Calculated properties

| Compound | System | Functional | Magnetization M [μB per atom] |
|---|---|---|---|
| ordered VS1.5Se0.5 | two-dimensional crystal, biaxial strain ε∥ = +2% | HSEsol | 0.33 |